Calculated properties

- a-Si3N4 with an areal density of 4.3 per nm² for NH2 and 4.3 per nm² for NH, tricarbonyl(trimethylenemethane)ruthenium adsorbed on a full inhibitor layer of butanoic acid (bound by nPrCOOH + NH2* → C4H7O2* + NH3; 4.3 per nm²), less one molecule per cell,, 1.16 nm² cell: r2SCAN+rVV10 (remark: one patch of a glass that a learned potential made; the slab has a lower form) d_min(H_molecule–O_inhibitor) 2.49 Å, precursor Ru height above the top non-hydrogen atom of the undisturbed layer 1.0 Å, net Bader charge of the adsorbed molecule 0.00 e
- amorphous HfO2 with 6.7 OH/nm², bis(cyclopentadienyl)dimethylhafnium adsorbed on a full inhibitor layer of acetic acid (bound by AcOH + OH* → C2H3O2* + H2O; 6.7 per nm²), less one molecule per cell,, 1.19 nm² cell: r2SCAN+rVV10 (remark: one patch of a glass that a learned potential made) d_min(H_molecule–O_inhibitor) 2.20 Å, precursor Hf height above the top non-hydrogen atom of the undisturbed layer 2.3 Å, net Bader charge of the adsorbed molecule 0.00 e
- amorphous SiO2 with 4.1 OH per nm², tricarbonyl(trimethylenemethane)ruthenium adsorbed on a full inhibitor layer of pivalic acid (bound by tBuCOOH + OH* → C5H9O2* + H2O; 2.8 per nm²), less one molecule per cell,, 1.45 nm² cell: r2SCAN+rVV10 (remark: one patch of a glass that a learned potential made; the slab has a lower form) d_min(H_molecule–O_inhibitor) 2.37 Å, precursor Ru height above the top non-hydrogen atom of the undisturbed layer -0.7 Å, net Bader charge of the adsorbed molecule -0.01 e
- Cu2O(100) slab with 5.6 bridge-bonded OH per nm² (native Cu oxide model), bis(ethylcyclopentadienyl)ruthenium adsorbed on a full inhibitor layer of acetic acid (bound by AcOH + OH* → C2H3O2* + H2O; 5.6 per nm²), 1.43 nm² cell: r2SCAN+rVV10 d_min(H_molecule–O_inhibitor) 2.40 Å, precursor Ru height above the top non-hydrogen atom of the undisturbed layer 3.0 Å, net Bader charge of the adsorbed molecule 0.01 e
- bare Mo(110), bis(ethylcyclopentadienyl)ruthenium adsorbed on a full inhibitor layer of acetic acid (bound by AcOH → C2H3O* + O* + ½ H2; 3.9 per nm²), 1.54 nm² cell: r2SCAN+rVV10 d_min(H_molecule–O_inhibitor) 2.40 Å, precursor Ru height above the top non-hydrogen atom of the undisturbed layer 1.9 Å, net Bader charge of the adsorbed molecule 0.01 e
- amorphous Al2O3 with 7.2 OH/nm², bis(ethylbenzene)molybdenum adsorbed on a full inhibitor layer of acetic acid (bound by AcOH + OH* → C2H3O2* + H2O; 5.4 per nm²), less one molecule per cell,, 1.11 nm² cell: r2SCAN+rVV10 (remark: one patch of a glass that a learned potential made; the reference layer relaxed to a lower form; the slab has a lower form) d_min(H_molecule–O_inhibitor) 2.25 Å, precursor Mo height above the top non-hydrogen atom of the undisturbed layer 1.5 Å, net Bader charge of the adsorbed molecule 0.02 e
- clean TiN(100) surface, (benzene)(1,3-cyclohexadiene)ruthenium adsorbed on a full inhibitor layer of acetic acid (bound by AcOH → C2H3O2* + ½ H2; 5.6 per nm²), 1.78 nm² cell: r2SCAN+rVV10 d_min(H_molecule–O_inhibitor) 2.36 Å, precursor Ru height above the top non-hydrogen atom of the undisturbed layer 2.7 Å, net Bader charge of the adsorbed molecule 0.02 e
- bare Cu(111), bis(ethylcyclopentadienyl)ruthenium adsorbed on a full inhibitor layer of methanesulfonic acid (bound by MeSO3H → CH3SO3* + ½ H2; 5.4 per nm²), 1.48 nm² cell: r2SCAN+rVV10 (remark: the reference layer relaxed to a lower form) d_min(H_molecule–O_inhibitor) 2.25 Å, precursor Ru height above the top non-hydrogen atom of the undisturbed layer 3.7 Å, net Bader charge of the adsorbed molecule 0.01 e
- bare (110) face of tungsten, (cyclopentadienyl)tris(dimethylamido)hafnium adsorbed on a full inhibitor layer of butanoic acid (bound by nPrCOOH → C4H7O* + O* + ½ H2; 4.0 per nm²), 1.48 nm² cell: r2SCAN+rVV10 d_min(H_molecule–O_inhibitor) 2.35 Å, precursor Hf height above the top non-hydrogen atom of the undisturbed layer 1.1 Å, net Bader charge of the adsorbed molecule 0.03 e